First-principles data

r2SCAN+rVV10 run on C17H8Br2O3 (C2/c, No. 15) finished: m_e* (8° from [001]) = 4.5 mₑ, effective mass of electrons along the crystallographic b axis = 7.7 mₑ, effective mass of conduction electrons along a direction inclined 8° to the reciprocal lattice vector a* = 11 mₑ
r²SCAN run on V2MnGe (Ama2, No. 40) finished: ΔH_f = -0.3 eV/atom
r²SCAN run on NbFeAl (P-62m, No. 189) finished: PDOS(E_F) of niobium 4d orbitals per eV per atom of Nb = 0.32, PDOS(E_F) of iron 3d orbitals per eV per atom of Fe = 0.48, PDOS(E_F) of aluminum 3p orbitals per eV per atom of Al = 0.15
r²SCAN run on ε-Co (P4_132, No. 213) finished: Co 3d electron count per atom (filled states) = 7.8, occupied Co 3d band centre relative to E_F = -2.96 eV
r²SCAN run on Sc2TlP (R-3m, No. 166) finished: free-carrier plasma energy without interband screening = 3.94 eV, minimum Drude plasma frequency over polarization directions = 3.03 eV, lowest plasmon energy ħω_pl = 15.14 eV, solar absorptance of an opaque sample = 51 %, T_lum (film thickness 10 nm) = 29 %, spectral width of the indefinite-permittivity range = 0.00 eV
r²SCAN run on La3RhAu2 (C2/m, No. 12) finished: V/N = 28 A^3/atom
r2SCAN+rVV10 shifted to the HSE06 gap run on C15H11AsOS2 (Cc) finished: static index of refraction (electronic only) = 1.92, electronic contribution to the dielectric constant = 3.70, n at 589 nm = 2.02, optical birefringence (λ → ∞) = 0.157, Δn(589 nm) = 0.234, V-number = 11
r²SCAN run on La4Mg3In (R-3m) finished: second-order elastic constant C11 = 77.2 GPa, second-order elastic constant C12 = 21.5 GPa, second-order elastic constant C13 = 12.8 GPa, second-order elastic constant C33 = 84.8 GPa, second-order elastic constant C44 = 18.2 GPa, second-order elastic constant C14 = -13.1 GPa
r²SCAN run on V2AuAl (P4/mmm) finished: V/N = 15 A^3/atom
r²SCAN run on CaBi2O4 (C2/m) finished: shear modulus = 28.5 GPa, E-modulus = 71.9 GPa, Poisson ratio (ν) = 0.26, theoretical density = 7.15 g cm⁻³, bulk modulus (K) = 46.0 GPa, universal elastic anisotropy (A_U) = 1.9
r²SCAN run on Zn2In3Ga7 (P2/m, No. 10) finished: Ga 4s electron count per atom (filled states) = 1.2, occupied Ga 4s band centre relative to E_F = -5.94 eV, Ga 4p electron count per atom (filled states) = 2.1, occupied Ga 4p band centre relative to E_F = -3.69 eV
r²SCAN run on Ca3AgIn (Cmcm, No. 63) finished: Ag-site V_zz = 1.81 ×10²¹ V/m², η_Q(Ag) = 0.11, In-site V_zz = -0.49 ×10²¹ V/m², η_Q(In) = 0.39, magnitude of e²qQ/h at the In site = 9.09 MHz, highest NQR transition frequency for In = 1.50 MHz